DFT results

A substitutional iron impurity at the tungsten site in TiNbWAl5 intermetallic in P4/mmm (1 out of 4) was studied in r2SCAN meta-GGA, where its cell length a equals 3.897 angstrom, its c-axis length equals 8.290 angstrom, its average nearest-neighbor distance at the 12-coordinate dopant site equals 2.791 angstrom and its change in average atomic volume equals -0.328 %.